First-principles data

When Ba6Hf5S16 (space group I4/mmm) is calculated with r²SCAN+rVV10, the linear pressure coefficient of E$_g$ is -38.9 meV/GPa, the computed volume deformation potential of the band gap a$_V$ is 2.95 eV, the computed hydrostatic deformation potential of the lowest direct gap (dE/d ln V) is 3.40 eV and the hydrostatic bulk modulus is 76.0 GPa.